First-principles data

Within r2SCAN meta-GGA, rhombohedral InAg₆F₁₂ (R-3, no. 148) is found to have a site moments (Ag) of 0.32 μB. monoclinic U₂ScNa₃S₆ (C2/m, no. 12) was studied in r2SCAN meta-GGA, where its site moments (Sc) equals 0.15 μB and its site moments (U) equals 2.50 μB. Within r2SCAN meta-GGA, tetragonal Ir₈Fe (I4/mmm, no. 139) is found to have a site moments (Fe) of 3.07 μB. Within r²SCAN+rVV10, rhombohedral PuThCl₆ (R-3, no. 148) is found to have a site moments (Th) of 0.10 μB and a site moments (Pu) of 5.36 μB. Within r2SCAN meta-GGA, tetragonal Au₈Pd₃Mn₄ (P4/mmm, no. 123) is found to have a site moments (Au) of 0.07 μB. hexagonal Ta₄PuO₁₁ (P6₃22, no. 182) was studied in r²SCAN+U, where its site moments (Pu) equals 4.68 μB. Within r²SCAN+rVV10, monoclinic PaTl₂Sb₂S₆ (C2/m, no. 12) is found to have a site moments (Pa) of 0.92 μB. TlNi2IrO6 (R3) was studied in r²SCAN+U, where its site moments (Ir) equals -0.76 μB. Within r2SCAN meta-GGA, monoclinic AmFr₂F₇ (C2/c, no. 15) is found to have a site moments (Am) of 3.71 μB. orthorhombic VTl₂F₆ (Immm, no. 71) was studied in r²SCAN+U, where its site moments (V) equals 0.79 μB. Within r²SCAN+U, orthorhombic VZrKF₇ (Pnna, no. 52) is found to have a site moments (V) of 2.28 μB. orthorhombic VOBr₂ (Immm, no. 71) was studied in r²SCAN+U+rVV10, where its site moments (V) equals 0.86 μB, its site moments (O) equals -0.14 μB and its site moments (Br) equals -0.03 μB. tetragonal HfYSi (P4/nmm, no. 129) was studied in r2SCAN meta-GGA, where its site moments (Y) equals -0.08 μB and its site moments (Hf) equals 0.15 μB. Within r2SCAN meta-GGA, tetragonal AlMn₅Ta₂B₂ (P4/mbm, no. 127) is found to have a site moments (Ta) of -0.39 μB, a site moments (Al) of -0.04 μB and a site moments (B) of -0.13 μB. orthorhombic MoK₃O₄ (Pmn2₁, no. 31) was studied in r²SCAN+U, where its site moments (Mo) equals 0.41 μB. tetragonal Ga₃Mn₄V (P4/mmm, no. 123) was studied in r2SCAN meta-GGA, where its site moments (V) equals -1.96 μB. V3Ir4Al8 (Pm-3m) was studied in r2SCAN meta-GGA, where its site moments (V) equals 2.09 μB. Within r2SCAN meta-GGA, rhombohedral UEuO₄ (R-3m, no. 166) is found to have a site moments (Eu) of 6.23 μB and a site moments (U) of 0.63 μB. triclinic TcK₆F₁₂ (P-1, no. 2) was studied in r2SCAN meta-GGA, where its site moments (Tc) equals 1.12 μB. monoclinic NpCrLa₂S₆ (P2₁/c, no. 14) was studied in r2SCAN meta-GGA, where its site moments (Cr) equals 2.88 μB and its site moments (Np) equals 3.49 μB. TlEu2Br6 (P-31m) was studied in r²SCAN+rVV10, where its site moments (Eu) equals 6.50 μB and its site moments (Br) equals -0.03 μB. Within r2SCAN meta-GGA, tetragonal Al₂IrNiMn₄ (P-4m2, no. 115) is found to have a site moments (Ni) of 0.36 μB and a site moments (Ir) of 0.12 μB. FeAs2O7 (C2) was studied in r²SCAN+U, where its site moments (Fe) equals 3.64 μB. orthorhombic AlBa₄Ge₃ (Pmm2, no. 25) was studied in r2SCAN meta-GGA, where its site moments (Al) equals 0.09 μB. tetragonal GaRuEu (P4/nmm, no. 129) was studied in r2SCAN meta-GGA, where its site moments (Eu) equals 6.75 μB and its site moments (Ru) equals -0.18 μB. Within r2SCAN meta-GGA, rhombohedral GaFe₈Hf₃ (R3m, no. 160) is found to have a site moments (Ga) of -0.10 μB. Within r²SCAN+rVV10, C7H12ClCuN5O6 (P-1) is found to have a site moments (Cu) of 0.61 μB and a site moments (Cl) of 0.07 μB. monoclinic CrZnKTe₃ (P2₁/m, no. 11) was studied in r²SCAN+rVV10, where its site moments (Cr) equals 3.22 μB. orthorhombic Rh₂Ni₅Ta (Pbam, no. 55) was studied in r2SCAN meta-GGA, where its site moments (Ta) equals -0.11 μB and its site moments (Rh) equals 0.32 μB. Cr5Os (P4/mmm) was studied in r2SCAN meta-GGA, where its site moments (Os) equals -0.38 μB. trigonal MoBaNaF₆ (P312, no. 149) was studied in r²SCAN+U, where its site moments (Mo) equals 1.76 μB and its site moments (F) equals 0.03 μB. Within r2SCAN meta-GGA, tetragonal RhNi₂Zr (P4/mmm, no. 123) is found to have a site moments (Zr) of -0.08 μB, a site moments (Ni) of 0.35 μB and a site moments (Rh) of 0.16 μB.